Q: What does DFT (r2SCAN) give for the point defect Al_Ge in ordered W0.75Mo0.25Ge0.5Si1.5 (No. 12) (x_Al = 16.7%)?
A: The average DOS within approximately ±0.4 eV of the Fermi level is 0.169 states/eV per atom.

Task: estimate the MS-B86bl result for CaLa2Ag6 (No. 191).
Answer: average DOS within approximately ±0.4 eV of the Fermi level 0.645 states/eV per atom

Task: estimate the rev-vdW-DF2 result for Ag substituting for Ir in L12 TaIr3 (Pm-3m) (1 in 24).
Answer: average DOS within approximately ±0.4 eV of the Fermi level 0.410 states/eV per atom

Task: estimate the hybrid DFT (HSE06) result for a neutral As interstitial in Hf4Sb2AsP (P-3m1) (32-atom cell).
Answer: average DOS within approximately ±0.4 eV of the Fermi level 0.278 states/eV per atom

Q: What does optB88-vdW give for the point defect Au_Zn in MoZn6 (No. 225) (1-in-24 replacement)?
A: The average DOS within approximately ±0.4 eV of the Fermi level is 0.625 states/eV per atom.

Task: estimate the DFT (r2SCAN) result for Sr3FeCu2O9 (No. 147).
Answer: average DOS within approximately ±0.4 eV of the Fermi level 0.452 states/eV per atom, DOS spin polarization near EF -37.30 % and maximum site-projected spin moment 2.546 Bohr magnetons

Q: What does DFT (PBEsol) give for Fe4Co3Ni3 (No. 6) (remark: doubtful)?
A: The average DOS within approximately ±0.4 eV of the Fermi level is 1.170 states/eV per atom, the DOS spin polarization near EF is -6.09 % and the maximum site-projected spin moment is 2.230 Bohr magnetons.

Task: estimate the r2SCAN+SOC result for the point defect v_Ba× (14-fold site) in Ba5Pd2Bi (No. 69) (32 atoms per supercell) (remark: doubtful: the average over energy may be far from the value at the Fermi level itself, and can even change the other way).
Answer: average DOS within approximately ±0.4 eV of the Fermi level 0.781 states/eV per atom